Computed values

We ran DFT-HSE06 on AgI7Br2 (space group C2) and found that its calculated band gap is 1.56 eV.
When KMnCl3 (space group Pnma) is calculated with r2SCAN+U, the largest altermagnetic splitting is 0.07 eV, the mean altermagnetic splitting is 0.006 eV and the lead of the best altermagnetic order over the best other is 4.5 meV per magnetic atom.
We ran r2SCAN+rVV10 on Ba2Ir (space group P-3m1) and found that its volume is 42.3 Å³/atom.
We ran DFT-r2SCAN on ZrNbZn6 (space group Fm-3m) and found that its density is 7.68 g/cm³, its cohesive energy is 2.85 eV/atom and its states at Fermi level is 0.603 per eV per atom.
When CsLi4Cl5 (space group Cmcm) is calculated with DFT-PBE, the net moment is 0.00 μB/atom.
We ran r2SCANh on CsNaMoO4 (space group Pna21) and found that its volume is 21.2 Å³/atom.
When SrCuScSe3 (space group Cmcm) is calculated with DD-r2SCANH with spin-orbit coupling, the calculated band gap is 1.66 eV.
When Fe2B7 (space group C2/m) is calculated with r2SCAN, from the Fermi surface, the mean plasma frequency is 2.02 eV.
When K3P11 (space group Pbcn) is calculated with DFT-HSE06, the calculated least direct gap is 2.78 eV, the density is 1.90 g/cm³ and the energy above competing phases is -22 meV/atom.
We ran r2SCAN+rVV10 on AlPO4-34 (space group R-3) (remark: without LO-TO splitting) and found that its top optical phonon is 1256 cm-1.
When β-Hg(IO3)2 is calculated with r2SCAN+D4, the density is 6.49 g/cm³ and the energy above competing phases is -77 meV/atom.
When La2AuI2 (space group R-3m) is calculated with r2SCAN+D3, the largest atomic moment is 0.11 μB, the magnetisation is 0.05 T, the size of the spin polarisation at Fermi level is 33 % and the lead of parallel spins over the best other order is 11 meV per magnetic atom.